r2SCAN gives AlInZn3S6 [R3, no. 146] a density of 3.717 g/cm^3, an average distance from each atom to its closest neighbor of 2.295 Å, a unit-cell parameter a of 6.627 Å, a length of lattice vector c of 18.69 Å and an average distance from S to its 3 nearest neighbors of 2.349 Å.
PBEsol predicts that ZnSbAs [P3m1] has a Θ_D (elastic) of 262.9 K.
HSE06 predicts that HgZnZr2Sc8 [I4/mmm, no. 139] has a volume per atom of 23.4 Å^3/atom.
r2SCAN predicts that CrSrF6 [R-3, no. 148] has a largest on-site spin moment of 1.723 Bohr magnetons.
SCAN predicts that Au3TeSe3Br [R3m, no. 160] has a hole eff. mass (directional harmonic avg.) of 1.021 m₀.
PET-OMat-S (machine-learned potential) gives NiPdSi4 [R-3m, no. 166] (remark: doubtful: it relaxed to a cell whose proportions differ from the given one's by over 8%) a bulk modulus B of 132 GPa.
PBEsol predicts that eta-AuSn4 [Ccce] (+1.6% uniaxial strain along [100]) (remark: without LO-TO splitting) has a top zone-centre optical mode of 139 cm-1.
r2SCAN+D4 predicts that BaLiSeH [P4/nmm, no. 129] has an electron band mass of 0.41 m₀.